Calculations on F$_{Sb}$ in ordered AlSb$_{0.5}$As$_{0.5}$ [P-4m2] (atomically ordered alloy) with r2SCAN+rVV10 with HSE06 band edges yield a zero-phonon line for electron capture in charge state +2 of 1.01 eV, a structural relaxation energy after a defect of charge +2 captures an electron of 0.46 eV, a mean phonon energy E$_{ph}$ for capture of an electron by the +2 charge state of 17 meV, a lower bound on the Huang–Rhys factor S for electron capture in charge state +2 of 26.9, a classical electron capture barrier ΔE$_b$ (initial charge +2) of 0.16 eV and a full width at half maximum of the emission band at 300 K for electron capture at charge +2 of 0.37 eV.
With DFT-HSE06, we obtain for Hf on In's site in InAlP2 [P-4m2] (remark: this method missed its lab check on levels) a zero-phonon line energy E$_{ZPL}$ for capture of a hole by the defect with charge 0 of 1.77 eV, a lattice reorganization energy λ (h⁺ capture, initial q = 0) of 0.13 eV, an emission peak energy for radiative hole capture in charge state 0 of 1.64 eV and a luminescence band width at 300 K for capture of a hole by the defect with charge 0 of 0.19 eV.
With r2SCAN with HSE06 band edges + a polaron self-interaction correction, we obtain for Sr$_{Zr}$ in ordered Hf$_{0.5}$Zr$_{0.5}$O$_2$ [P-1] (atomically ordered alloy) (remark: a charge may not be stable) a zero-phonon line for electron capture in charge state -1 of 4.03 eV, a structural relaxation energy after a defect of charge -1 captures an electron of 1.34 eV, a mean phonon energy E$_{ph}$ for capture of an electron by the -1 charge state of 65 meV, a lower bound on the Huang–Rhys factor S for electron capture in charge state -1 of 20.7, a classical electron capture barrier ΔE$_b$ (initial charge -1) of 1.34 eV and a full width at half maximum of the emission band at 300 K for electron capture at charge -1 of 0.75 eV.
Calculations on B$_{i}$ in ordered AlSb$_{0.125}$As$_{0.875}$ [F-43m] (atomically ordered alloy) with r2SCAN with HSE06 band edges (remark: a lower state may be missing; a charge may not be stable) yield a zero-phonon line energy E$_{ZPL}$ for capture of a hole by the defect with charge 0 of 1.28 eV and a lattice reorganization energy λ (h⁺ capture, initial q = 0) of 0.90 eV.
With DD-RSH-CAM, we obtain for P$_{i}$ in orthorhombic yttrium fluoride [Pnma] (remark: a lower state may be missing; this method missed its lab check on levels) a zero-phonon line energy E$_{ZPL}$ for capture of a hole by the defect with charge 0 of 7.93 eV, a lattice reorganization energy λ (h⁺ capture, initial q = 0) of 2.47 eV, an average phonon energy for hole capture in charge state 0 of 39 meV, a Huang–Rhys factor (lower bound) for hole capture in the 0 charge state of 62.9, a classical activation barrier to radiationless hole capture at a centre of charge 0 of 3.02 eV and an emission peak energy for radiative hole capture in charge state 0 of 5.46 eV.
Calculations on Pt on In's site in InAl7N8 [Cm] (an ordered alloy) with r2SCAN with HSE06 band edges yield a zero-phonon line for electron capture in charge state +1 of 2.87 eV, a structural relaxation energy after a defect of charge +1 captures an electron of 0.58 eV, a mean phonon energy E$_{ph}$ for capture of an electron by the +1 charge state of 77 meV, a lower bound on the Huang–Rhys factor S for electron capture in charge state +1 of 7.5, a classical electron capture barrier ΔE$_b$ (initial charge +1) of 2.28 eV and a full width at half maximum of the emission band at 300 K for electron capture at charge +1 of 0.52 eV.
With DFT-HSE06, we obtain for Sr$_{Al}$ in ordered In$_{0.25}$Al$_{0.75}$P [P-43m] (atomically ordered alloy) (remark: not checked against measurements) a zero-phonon line for electron capture in charge state 0 of 1.76 eV, a structural relaxation energy after a defect of charge 0 captures an electron of 0.26 eV, a mean phonon energy E$_{ph}$ for capture of an electron by the 0 charge state of 33 meV, a lower bound on the Huang–Rhys factor S for electron capture in charge state 0 of 7.8, a classical electron capture barrier ΔE$_b$ (initial charge 0) of 2.18 eV and an emission maximum assuming radiative electron capture by a center of charge 0 of 1.50 eV.
Calculations on interstitial P in orthorhombic Sb2Se3 [Pnma] with r2SCAN+rVV10 with HSE06 band edges (remark: a lower state may be missing) yield a zero-phonon line energy E$_{ZPL}$ for capture of a hole by the defect with charge +2 of 0.83 eV.
With r2SCAN with HSE06 band edges, we obtain for Pd$_{i}$ in tetragonal lead titanate (remark: a lower state may be missing; a charge may not be stable) a zero-phonon line energy E$_{ZPL}$ for capture of a hole by the defect with charge +1 of 1.99 eV, a lattice reorganization energy λ (h⁺ capture, initial q = +1) of 1.00 eV, an average phonon energy for hole capture in charge state +1 of 60 meV, a Huang–Rhys factor (lower bound) for hole capture in the +1 charge state of 16.7, a classical activation barrier to radiationless hole capture at a centre of charge +1 of 0.25 eV and a luminescence band width at 300 K for capture of a hole by the defect with charge +1 of 0.63 eV.
With DD-RSH-CAM, we obtain for Pb$_{Ga}$ in ordered Ga$_{0.25}$Al$_{0.75}$P [P-43m] (atomically ordered alloy) (remark: this method missed its lab check on levels) a zero-phonon line energy E$_{ZPL}$ for capture of a hole by the defect with charge 0 of 1.92 eV, a lattice reorganization energy λ (h⁺ capture, initial q = 0) of 0.22 eV, an average phonon energy for hole capture in charge state 0 of 42 meV, a Huang–Rhys factor (lower bound) for hole capture in the 0 charge state of 5.1, a classical activation barrier to radiationless hole capture at a centre of charge 0 of 3.37 eV and an emission peak energy for radiative hole capture in charge state 0 of 1.70 eV.
With DFT-HSE06, we obtain for Ru$_{i}$ in silicon carbodiimide nitride (Si$_2$CN$_4$) [Aea2] (remark: a lower state may be missing; this method missed its lab check on levels) a zero-phonon line for electron capture in charge state +1 of 3.25 eV, a structural relaxation energy after a defect of charge +1 captures an electron of 1.72 eV, a mean phonon energy E$_{ph}$ for capture of an electron by the +1 charge state of 58 meV, a lower bound on the Huang–Rhys factor S for electron capture in charge state +1 of 29.4, a classical electron capture barrier ΔE$_b$ (initial charge +1) of 0.34 eV and an emission maximum assuming radiative electron capture by a center of charge +1 of 1.53 eV.
With DD-RSH-CAM, we obtain for Mo$_{i}$ in luzonite Ga$_{0.75}$Al$_{0.25}$As [P-43m] (atomically ordered alloy) (remark: a lower state may be missing; this method missed its lab check on levels) a zero-phonon line for electron capture in charge state +1 of 0.95 eV, a structural relaxation energy after a defect of charge +1 captures an electron of 0.15 eV, a mean phonon energy E$_{ph}$ for capture of an electron by the +1 charge state of 26 meV, a lower bound on the Huang–Rhys factor S for electron capture in charge state +1 of 5.7, a classical electron capture barrier ΔE$_b$ (initial charge +1) of 1.09 eV and an emission maximum assuming radiative electron capture by a center of charge +1 of 0.81 eV.
Calculations on Co$_{i}$ in indium gallium zinc oxide (ZnInGaO$_4$) [R3m] with r2SCAN with HSE06 band edges (remark: a lower state may be missing) yield a zero-phonon line energy E$_{ZPL}$ for capture of a hole by the defect with charge +1 of 2.48 eV, a lattice reorganization energy λ (h⁺ capture, initial q = +1) of 0.71 eV, an average phonon energy for hole capture in charge state +1 of 60 meV, a Huang–Rhys factor (lower bound) for hole capture in the +1 charge state of 11.8, a classical activation barrier to radiationless hole capture at a centre of charge +1 of 1.09 eV and a luminescence band width at 300 K for capture of a hole by the defect with charge +1 of 0.54 eV.
With r2SCAN with HSE06 band edges, we obtain for Pt$_{Ga}$ in ordered Ga$_{0.875}$Al$_{0.125}$As [F-43m] (ordered alloy, Wyckoff position 4a, coordinated by 4 As at an average distance of 2.46 Å) a zero-phonon line energy E$_{ZPL}$ for capture of a hole by the defect with charge -1 of 0.82 eV, a lattice reorganization energy λ (h⁺ capture, initial q = -1) of 0.08 eV and a luminescence band width at 300 K for capture of a hole by the defect with charge -1 of 0.15 eV.
With DFT-HSE06, we obtain for Li$_{Si}$ in zinc-blende Ge$_{0.5}$Si$_{0.5}$ [F-43m] (remark: may be too deep) a zero-phonon line energy E$_{ZPL}$ for capture of a hole by the defect with charge -2 of 0.68 eV.
With r2SCAN with HSE06 band edges, we obtain for Pb$_{Al}$ in Al$_7$BN$_8$ [Cm] (alloy with ordered site occupancy, 4b crystallographic site with 4 adjacent nitrogen atoms, 1.90 Å away on average) (remark: this method missed its lab check on levels) a zero-phonon line energy E$_{ZPL}$ for capture of a hole by the defect with charge 0 of 3.19 eV, a lattice reorganization energy λ (h⁺ capture, initial q = 0) of 0.83 eV, an average phonon energy for hole capture in charge state 0 of 73 meV, a Huang–Rhys factor (lower bound) for hole capture in the 0 charge state of 11.4, a classical activation barrier to radiationless hole capture at a centre of charge 0 of 1.68 eV and a luminescence band width at 300 K for capture of a hole by the defect with charge 0 of 0.61 eV.